| Formula | Symmetry | System | Functional | Remark | Result |
|---|---|---|---|---|---|
| Al4GaP4As | Imm2 | - | PBEsol | - | calculated minimum direct energy gap 1.481 eV |
| MgLaScCd | F-43m | ε = +2% along [100], all other strain components zero | HSE06 | - | calculated band gap 0.00 eV |
| CdMgSn | P4/nmm | - | rVV10 | - | V/N 25.1 A^3/atom |
| ScInAlGaN4 | Cm | - | HSE06 | - | mass density 6.193 g cm⁻³; mean distance to the closest neighbouring atom 2.092 angstrom; length of lattice vector a 10.17 angstrom; cell length b 3.074 angstrom; lattice constant c 5.429 angstrom; ∠(a, c) of the conventional cell 99.20 degrees |
| K3Ag3P2 | R-3m | - | r2SCAN | - | ⟨ε_∞⟩ 6.823; directionally averaged long-wavelength refractive index 2.612 |
| ZrPtNi4 | F-43m | at 2.5 gigapascals | EAM (force field) | without LO-TO splitting | highest phonon wavenumber at q = 0 (without LO–TO splitting) 423 cm-1 |
| RbLaO2 | R-3m | - | PBEsol | without LO-TO splitting | highest phonon wavenumber at q = 0 (without LO–TO splitting) 412 cm-1 |
| ScRh2CuB | P4/mmm | - | HSE06 | - | N(E) within ~0.2 eV of E_F 0.211 states/eV per atom; second-order elastic constant C11 375.5 GPa; second-order elastic constant C12 148.3 GPa; second-order elastic constant C13 79.36 GPa; second-order elastic constant C33 336.8 GPa; second-order elastic constant C44 -2.84 GPa |